Calculations on P substituting for Al in alpha-Al₂O₃ [R-3c] (charge -1, spin 1/2, about C3 symmetry, nucleus: Al with 6 O at 1.79 to 2.06 Å, 2.96 Å from the atom with the most spin, mean of 3 alike) with DD-PBE0 on HSE06 geometries yield a quadrupole coupling eQVzz/h of ²⁷Al of -3.71 MHz and a net spin on the atom (in its Voronoi cell) of 0.001 electrons.